Computed values

| Compound | System | Functional | Remark | Transition-state energy (relative to the separated reactants) [eV] | Activation barrier (from the adsorbed state) [eV] |
|---|---|---|---|---|---|
| W(110) surface covered by half a monolayer of oxygen on triply coordinated sites in a (2×1) pattern | reaction [C4H9S]* + Ru(EtCp)2 → EtCp* + [C4H9S]Ru(EtCp) (Ru(EtCp)2 = bis(ethylcyclopentadienyl)ruthenium) at a full inhibitor layer of butanethiol (bound by BuSH → C4H9S* + ½ H2; 5.3 per nm²), less one molecule per cell,, in-plane cell area 1.70 nm² | rev-vdW-DF2//r2SCAN+rVV10 | not checked against measurements; a lower path may exist; from a constrained structure, not a true saddle; the reference layer relaxed to a lower form | 4.26 | 4.91 |